DFT results

With r2SCAN, we obtain for RuTiSr<sub>4</sub>O<sub>8</sub> (Cmmm) a Bader volume averaged over Sr sites of 16.4 Å³, a Bader volume averaged over Ti sites of 6.7 Å³, a Bader volume averaged over Ru sites of 10.1 Å³ and a Bader volume averaged over O sites of 13.7 Å³.